formula; space group; system; method; substitution energy [eV]
orthorhombic cadmium mercury zinc sulfide Cd2Hg2ZnS5; F222; Al on the Hg site, site fraction 1/6; DFT-PBEsol; -1.25
rhombohedral LaAuGa2 intermetallic; R-3m; In on the Ga site, site fraction 1/16; DFT-PBEsol; 0.45